We ran PBEsol on HSE06 geometries on Vac_Al in alpha-Al2O3 (charge +2, spin 3/2, about C1 symmetry, nucleus: Al with 6 O at 1.82 to 1.99 Å, 1.94 Å from the atom with the most spin) (remark: a lower, rearranged state exists; the state is in doubt) and found that its ²⁷Al CQ is 3.33 MHz and its N↑ − N↓ in the atom's Voronoi cell is -0.003 electrons.
When Cl_N in wurtzite AlN (#186) (charge -1, spin 1/2, about Cs symmetry, nucleus: Al with 4 N at 1.92 to 2.03 Å, 2.69 Å from the atom with the most spin) is calculated with hybrid DFT (HSE06) (remark: the sign means little, as η is near 1), the ²⁷Al CQ is -2.07 MHz and the asymmetry parameter η is 0.97.